First-principles data

Compound & Space group & Case & Method & Result \\
\hline
orthorhombic ordered Zr$_{0.5}$Ti$_{0.5}$TaMo$_3$ & Amm2, no. 38 & -1% (001) biaxial strain & OFR2 & D(E) averaged from about 0.2 eV below to about 0.2 eV above E$_F$ 0.854 states/eV per atom \\
tetragonal ZrTa & P4/nmm, no. 129 & - & vdW-DF-cx & D(E) averaged from about 0.2 eV below to about 0.2 eV above E$_F$ 1.329 states/eV per atom; mean Fermi speed 4.017 10⁵ m/s \\
rhombohedral Sr$_2$PtNi$_3$ & R$\bar{3}$m, no. 166 & lattice fixed to that of Sr$_2$PtPd$_3$ & SCAN+rVV10 & D(E) averaged from about 0.2 eV below to about 0.2 eV above E$_F$ 0.971 states/eV per atom \\
tetragonal Zr$_2$NbAu & P4/mmm, no. 123 & - & DFT (LDA) & D(E) averaged from about 0.2 eV below to about 0.2 eV above E$_F$ 1.039 states/eV per atom \\
tetragonal Ti$_3$Au & I4/mmm, no. 139 & lattice fixed to that of Ti$_3$Cu & HISS & D(E) averaged from about 0.2 eV below to about 0.2 eV above E$_F$ 0.821 states/eV per atom \\
SrRuIrGa2 & I-4m2 & - & r²SCAN+SOC & D(E) averaged from about 0.2 eV below to about 0.2 eV above E$_F$ 0.695 states/eV per atom \\
NbCuNi6 & Cmmm & -3% biaxial strain in the (001) plane, other dimensions held & DFT-PBEsol & D(E) averaged from about 0.2 eV below to about 0.2 eV above E$_F$ 0.940 states/eV per atom; E$_{strain}$ 34.76 meV atom⁻¹; average of the two in-plane principal stresses (tension taken as positive) -17.92 GPa \\
orthorhombic Ta$_5$Cu & Cmmm, no. 65 & - & WC & D(E) averaged from about 0.2 eV below to about 0.2 eV above E$_F$ 0.712 states/eV per atom \\
ZrNbCSi & P-3m1 & on the lattice of ZrNbCGe & r²SCAN+D3(BJ)-ATM & D(E) averaged from about 0.2 eV below to about 0.2 eV above E$_F$ 0.383 states/eV per atom \\
orthorhombic Cu$_2$PbTe$_3$ & Imm2, no. 44 & - & DFT (LDA) & D(E) averaged from about 0.2 eV below to about 0.2 eV above E$_F$ 0.458 states/eV per atom \\
cubic IrRhCuGa & F$\bar{4}$3m, no. 216 & - & optB86b-vdW & D(E) averaged from about 0.2 eV below to about 0.2 eV above E$_F$ 0.990 states/eV per atom; mean Fermi speed 3.599 10⁵ m/s \\
WMo2 & P-1 & +3% biaxial strain in the (010) plane, other dimensions held & DFT (LDA) & D(E) averaged from about 0.2 eV below to about 0.2 eV above E$_F$ 0.615 states/eV per atom \\
monoclinic VW$_2$S$_4$ & C2/m, no. 12 & - & WC & D(E) averaged from about 0.2 eV below to about 0.2 eV above E$_F$ 0.468 states/eV per atom; spin polarization around the Fermi energy 14.91 %; maximum local spin moment 2.334 Bohr magnetons \\
hexagonal MnIn & P6/mmm, no. 191 & - & DFT-PBEsol & D(E) averaged from about 0.2 eV below to about 0.2 eV above E$_F$ 1.046 states/eV per atom; spin polarization around the Fermi energy -51.24 %; maximum local spin moment 2.851 Bohr magnetons \\
Pt4AuCuSn2 & Amm2 & on the lattice of Ni4AuCuSn2 & DFT-PBEsol & D(E) averaged from about 0.2 eV below to about 0.2 eV above E$_F$ 0.382 states/eV per atom \\
BaMg4Ga2Si & P4/mmm & - & vdW-DF3-opt1 & D(E) averaged from about 0.2 eV below to about 0.2 eV above E$_F$ 0.342 states/eV per atom \\
Cr2InB2 & Cmmm & +1.5% uniaxial strain along [010] & r²SCAN+rVV10 & D(E) averaged from about 0.2 eV below to about 0.2 eV above E$_F$ 0.705 states/eV per atom \\
tetragonal CaNiGa$_6$ & P4/mmm, no. 123 & - & DFT-r2SCAN & D(E) averaged from about 0.2 eV below to about 0.2 eV above E$_F$ 0.264 states/eV per atom \\
tetragonal WPtCd & P4/nmm, no. 129 & +3% (001) biaxial strain, out-of-plane dimension fixed & LAK & D(E) averaged from about 0.2 eV below to about 0.2 eV above E$_F$ 0.522 states/eV per atom \\
orthorhombic HfNb$_5$Pd$_2$ & Immm, no. 71 & -1% (100) biaxial strain & DFT-r2SCAN & D(E) averaged from about 0.2 eV below to about 0.2 eV above E$_F$ 0.977 states/eV per atom; E$_{strain}$ 1.136 meV atom⁻¹; average of the two in-plane principal stresses (tension taken as positive) -1.266 GPa \\
trigonal SnSeTe & P$\bar{3}$m1, no. 164 & - & v2-sregTM & D(E) averaged from about 0.2 eV below to about 0.2 eV above E$_F$ 0.563 states/eV per atom \\
orthorhombic Ta$_2$SiC & Immm, no. 71 & - & DFT-HSE06 & D(E) averaged from about 0.2 eV below to about 0.2 eV above E$_F$ 0.198 states/eV per atom; mean Fermi speed 6.658 10⁵ m/s \\
SnSi7 & Amm2 & on the lattice of GeSi7 & DFT-PBEsol & D(E) averaged from about 0.2 eV below to about 0.2 eV above E$_F$ 0.042 states/eV per atom \\
Ni6Ge2Si & P-62m & -2% biaxial strain in the (0001) plane & DFT-PBEsol & D(E) averaged from about 0.2 eV below to about 0.2 eV above E$_F$ 0.298 states/eV per atom; E$_{strain}$ 0.751 meV atom⁻¹; average of the two in-plane principal stresses (tension taken as positive) -0.616 GPa \\